- MoSSe3W [P21/m, monoclinic], nanosheet, 2-layer-thick film: r2SCAN+D3(BJ) ionization energy 5.05 eV
- F2ORe, nanosheet: HSE06 ionization energy 7.49 eV
- AsB2P(110) [I-42d, tetragonal], slab thickness = 8.2 Å: HSE06 ionization energy 5.96 eV
- Hg3S2Te(010) [Cc, monoclinic], slab thickness = 6.5 Å: r2SCAN ionization energy 5.49 eV
- InAlCl6 [C2], sheet, 1 layer: r2SCAN+D3(BJ) ionization energy 8.33 eV
- CsS2Sc(11-20) [R3m, rhombohedral], slab thickness = 17.2 Å: MGGAC ionization energy 4.08 eV
- KHBr2 [I4/mcm], (100) surface, 14.5 Å film: PBEsol ionization energy 6.84 eV
- PdPtSe2Te2(010) [P21/c, monoclinic], slab thickness = 6.5 Å: sX-LDA ionization energy 5.78 eV
- KCaSbI6 [P312], (11-20) surface, 15.7 Å film: HSEsol ionization energy 6.83 eV
- HLuTe(11-20) [P-6m2, hexagonal], slab thickness = 5.8 Å: SCAN+rVV10 ionization energy 4.69 eV
- HgSe2Tl2(010) [Pbam, orthorhombic], slab thickness = 22.8 Å: PBEsol ionization energy 5.09 eV
- AsClSe [C2/m, monoclinic], nanosheet, 1 ML: EV93 ionization energy 5.64 eV
- Se5Sn [C2/m, monoclinic], nanosheet, 2-layer-thick film: LDA ionization energy 5.98 eV
- CdNa2STe(11-20) [P3m1, trigonal], slab thickness = 11.4 Å: LDA ionization energy 4.88 eV
- Bi2CaO4 [R-3m, rhombohedral], nanosheet, 1 ML: r2SCAN+rVV10 ionization energy 4.75 eV
- CdHg3Se2Te2(11-20) [R3m, rhombohedral], slab thickness = 4.5 Å: HSE06 ionization energy 5.70 eV
- Zn3Sb2 (trizinc diantimonide) [P-1, triclinic], (100) face, slab thickness = 4.2 Å: r2SCAN ionization energy 4.57 eV
- AuKSe(010) [Cmcm, orthorhombic], slab thickness = 12.2 Å: WC ionization energy 4.42 eV
- Hg3Te5Zn2(11-20) [R3m, rhombohedral], slab thickness = 4.5 Å: HSE06 ionization energy 5.64 eV
- AsSbTe3 [Pnma, orthorhombic], nanosheet, 3-layer-thick film: TASK ionization energy 4.66 eV
- MgZrO3 [R-3], (11-20) surface, 5.3 Å film: HSE06 ionization energy 7.78 eV
- BiGdO4(001) [P21/c, monoclinic], slab thickness = 3.9 Å: HSE06 ionization energy 7.39 eV
- F6MnNaRb2(100) [I4/mmm, tetragonal], slab thickness = 5.9 Å: r2SCAN ionization energy 5.23 eV
- CaO3Sr2(10-10) [P-3m1, trigonal], slab thickness = 9.2 Å: HSE06 ionization energy 3.79 eV